Computed values

- wurtzite ZnO [P6_3mc, hexagonal], vacancy-mediated C diffusion on the O sublattice, path: the lowest for long-range travel, charge 0: HSE06 hybrid DFT (remark: a rival form or path lies close; not checked against measurements) activation volume for migration (positive when the barrier increases with pressure) 4.6 Å³, rate of change of the diffusion barrier with equibiaxial tensile strain in the (001) plane 72 meV/%, lower limit over orientations of the slope of hopping barrier versus tensile strain, uniaxial loading along [100] -49 meV/%, highest change in migration barrier per unit tensile strain over all orientations, uniaxial stress along [100] 94 meV/%
- Rh [Fm-3m], Re migration by the vacancy mechanism, path: the lowest for long-range travel, on Rh's site, paired with a vacancy of Rh: r2SCAN meta-GGA (remark: a rival form or path lies close; the same calculation in PBEsol missed its lab check) activation volume for migration (positive when the barrier increases with pressure) 3.1 Å³, strain derivative of the migration barrier for biaxial strain in the (111) plane (tensile positive), minimum over orientations -104 meV/%, biaxial strain sensitivity of the activation energy for migration, (111) plane, tension positive, signed maximum over orientations -56 meV/%, lower limit over orientations of the slope of hopping barrier versus tensile strain, uniaxial loading along [100] -128 meV/%, highest change in migration barrier per unit tensile strain over all orientations, uniaxial stress along [100] 32 meV/%
- quartz (SiO2) [P3_221, trigonal], Cr hopping between interstitial positions, path: the lowest for long-range travel along one line, charge 0: HSE06 hybrid DFT (remark: a rival form or path lies close; not checked against measurements) activation volume for migration (positive when the barrier increases with pressure) -11.6 Å³
- wurtzite AlN [P6_3mc, hexagonal], vacancy-mediated S diffusion on the N sublattice, path: the lowest for long-range travel within one plane, charge +2: DD-r2SCAN (remark: the pair may not be bound; a rival form or path lies close; not checked against measurements) activation volume for migration (positive when the barrier increases with pressure) 2.4 Å³, rate of change of the diffusion barrier with equibiaxial tensile strain in the (001) plane -46 meV/%, lower limit over orientations of the slope of hopping barrier versus tensile strain, uniaxial loading along [100] -84 meV/%, highest change in migration barrier per unit tensile strain over all orientations, uniaxial stress along [100] 102 meV/%
- baddeleyite-type HfO2, In hopping between interstitial positions, path: the lowest for long-range travel within one plane, charge +1: r2SCAN meta-GGA (remark: a rival form or path lies close; not checked against measurements) activation volume for migration (positive when the barrier increases with pressure) 5.9 Å³, rate of change of the diffusion barrier with equibiaxial tensile strain in the (001) plane -139 meV/%, strain coefficient of the migration energy under uniaxial tension along [100] -62 meV/%
- zinc-blende BN, Co hopping between interstitial positions, path: the lowest for long-range travel, charge 0: DFT (PBEsol) (remark: a rival form or path lies close; not checked against measurements) activation volume for migration (positive when the barrier increases with pressure) -0.9 Å³, strain derivative of the migration barrier for biaxial strain in the (001) plane (tensile positive), minimum over orientations 12 meV/%, biaxial strain sensitivity of the activation energy for migration, (001) plane, tension positive, signed maximum over orientations 71 meV/%, lower limit over orientations of the slope of hopping barrier versus tensile strain, uniaxial loading along [110] -99 meV/%, highest change in migration barrier per unit tensile strain over all orientations, uniaxial stress along [110] 171 meV/%
- cubic diamond (C), He hopping between interstitial positions, path: the lowest for long-range travel, charge 0: r2SCAN meta-GGA (remark: this method missed its lab check) activation volume for migration (positive when the barrier increases with pressure) 1.1 Å³, rate of change of the diffusion barrier with equibiaxial tensile strain in the (001) plane -54 meV/%, lower limit over orientations of the slope of hopping barrier versus tensile strain, uniaxial loading along [110] -109 meV/%, highest change in migration barrier per unit tensile strain over all orientations, uniaxial stress along [110] 56 meV/%
- diamond-cubic Ge [Fd-3m], H migration by the interstitial mechanism, path: the lowest for long-range travel, charge -1: r2SCAN meta-GGA (remark: this method missed its lab check) activation volume for migration (positive when the barrier increases with pressure) 0.3 Å³, rate of change of the diffusion barrier with equibiaxial tensile strain in the (001) plane -2 meV/%, lower limit over orientations of the slope of hopping barrier versus tensile strain, uniaxial loading along [110] -19 meV/%, highest change in migration barrier per unit tensile strain over all orientations, uniaxial stress along [110] 17 meV/%